Calculated properties

GaB3N2P2 (P3m1, #156) | DFT-LDA | hole mass (harmonic mean over directions): 0.958 m_e
K2Sn2Se5 (C2/c, #15) | r²SCAN | hole mass (harmonic mean over directions): 1.022 m_e
WMoS2Se2 (P3m1, #156), -0.75% biaxial strain parallel to (0001) | PBE+D3(BJ) | hole mass (harmonic mean over directions): 0.864 m_e | energy relative to the unstrained cell: 1.878 meV/atom | mean in-plane stress, positive in tension: -1.990 GPa
CsBiF4 (R-3m), at 3 GPa | r²SCAN | hole mass (harmonic mean over directions): 1.780 m_e
low cristobalite (silicon dioxide), pressure: 10 GPa | DFT-LDA | hole mass (harmonic mean over directions): 1.587 m_e
AlB5N6 (R32, #155), +1% biaxial strain parallel to (0001) | PBE+D3(BJ) | hole mass (harmonic mean over directions): 1.019 m_e | energy relative to the unstrained cell: 5.700 meV/atom | mean in-plane stress, positive in tension: 9.489 GPa
Ruddlesden-Popper Sr2ZrO4 (I4/mmm), at 8 GPa | MS2 | hole mass (harmonic mean over directions): 1.465 m_e
Pb3Ti2SnO9 (P4/mmm, #123), pressure: 12 GPa | GGA-PBEsol (remark: doubtful) | hole mass (harmonic mean over directions): 0.430 m_e
BaSrHf2O6 (P4/mmm), -1.2% uniaxial strain along [001] | GGA-PBEsol (remark: doubtful) | hole mass (harmonic mean over directions): 1.178 m_e
ordered In0.5Ga0.5S (R3m, #160) | r²SCAN+D3(BJ) | hole mass (harmonic mean over directions): 0.356 m_e
ScNbO4 (Cmmm), +4.5% shear strain between [001] and [100] | GGA-PBE | hole mass (harmonic mean over directions): 2.212 m_e | energy relative to the unstrained cell: 9.169 meV/atom | shear stress: 5.386 GPa
MgZnSe2 (P3m1) | DFT-LDA | hole mass (harmonic mean over directions): 0.339 m_e
Sr2Hf2O5Te (I422), at 6 GPa | GGA-PBEsol | hole mass (harmonic mean over directions): 0.327 m_e
Sr3Ti2SnO9 (P4/mmm, #123), -2.4% uniaxial strain parallel to [100] | GGA-PBEsol (remark: doubtful) | hole mass (harmonic mean over directions): 1.155 m_e
CsRbSnBr6 (F-43m) | r²SCAN+D3(BJ) (remark: doubtful) | hole mass (harmonic mean over directions): 1.131 m_e
HfTi3O8 (Cmmm), -0.75% biaxial strain in the (010) plane | GGA-PBEsol | hole mass (harmonic mean over directions): 2.508 m_e | energy relative to the unstrained cell: 2.662 meV/atom | mean in-plane stress, positive in tension: -4.877 GPa
KScHf2O6 (I-42m, #121) | GGA-PBEsol | hole mass (harmonic mean over directions): 1.192 m_e
ordered Ge0.75Si0.25O2 (C2/m, #12), +2.25% uniaxial strain parallel to [100] | GGA-PBEsol | hole mass (harmonic mean over directions): 1.386 m_e | energy relative to the unstrained cell: 2.874 meV/atom | uniaxial stress, positive in tension: 4.621 GPa
ordered Ge0.5Si0.5O2 (P21, #4), shear strain of +0.75% between the [001] and [010] directions | GGA-PBE (remark: doubtful) | hole mass (harmonic mean over directions): 2.857 m_e
CdZn3S2Se2 (P3m1, #156), -2.4% biaxial strain parallel to (0001) | GGA-PBE | hole mass (harmonic mean over directions): 0.325 m_e | energy relative to the unstrained cell: 10.06 meV/atom | mean in-plane stress, positive in tension: -2.846 GPa
lanthanum scandate (C2/m, #12), pressure: 12 GPa | GGA-PBE (remark: doubtful) | hole mass (harmonic mean over directions): 2.442 m_e
4H-silicon carbide (P63mc, #186), +1.5% biaxial strain parallel to (0001) | SCAN | hole mass (harmonic mean over directions): 0.577 m_e; vs experiment: unstrained SiC (4H, P63mc): hole mass = 1 m_e (density-of-states)
HfTi2SiO8 (Pmmm, #47) | optB88-vdW+U | hole mass (harmonic mean over directions): 2.309 m_e
InB2N3 (Fmm2, #42) | rev-vdW-DF2 | hole mass (harmonic mean over directions): 1.095 m_e
SnSiO4 (R-3m), at 2 GPa | r²SCAN (remark: doubtful) | hole mass (harmonic mean over directions): 3.745 m_e
ZnMn3O7 (R-3), -2% biaxial strain in the (0001) plane | GGA-PBEsol (remark: doubtful) | hole mass (harmonic mean over directions): 5.137 m_e
MgZn2O3 (Cm), -2% biaxial strain in the (001) plane | GGA-PBE | hole mass (harmonic mean over directions): 0.714 m_e | energy relative to the unstrained cell: 6.757 meV/atom | mean in-plane stress, positive in tension: -4.337 GPa
rock salt strontium sulphide (Fm-3m, #225) | TASK | hole mass (harmonic mean over directions): 0.659 m_e
InSbSeTe2 (Cm, #8) | r²SCAN | hole mass (harmonic mean over directions): 0.428 m_e
cubic perovskite barium titanium oxide, -4.5% biaxial strain parallel to (110), zero out-of-plane strain | GGA-PBEsol | hole mass (harmonic mean over directions): 0.550 m_e | energy relative to the unstrained cell: 80.97 meV/atom | mean in-plane stress, positive in tension: -25.41 GPa
GeSi2O6 (C222, #21), +1% uniaxial strain parallel to [100] | GGA-PBEsol (remark: doubtful) | hole mass (harmonic mean over directions): 2.794 m_e
CsRbPtI6 (F-43m), -2.4% biaxial strain in the (111) plane, other dimensions held | r²SCAN (remark: doubtful) | hole mass (harmonic mean over directions): 0.795 m_e